Computed values

Crystal; Symmetry; System; Method; Remark; Result
Y6Bi5Te; C2/m; -; r2SCAN meta-GGA; -; "unit-cell parameter a 7.711 angstrom; b-axis length 13.37 angstrom; cell length c 7.714 angstrom; D_calc 7.556 g/cc; average nearest-neighbor distance 3.135 angstrom; conventional unit-cell parameter β 109.4 deg"
HfZrPtTe6; P3m1; neutral V_Te (site 4 of 6), 36-atom cell, μi = μi(pure element); MS-PBEl; doubtful: it includes the strain energy of another functional's geometry; energy of formation 1.57 eV
Ca2PtSi; P21/m; -; vdW-DF3-opt1; -; cell volume per atom 23.7 Å^3/atom
HfZrTa2Si2; I4mm; (100) surface, 9.5 Å film; BEEF-vdW; -; work function Φ 4.25 eV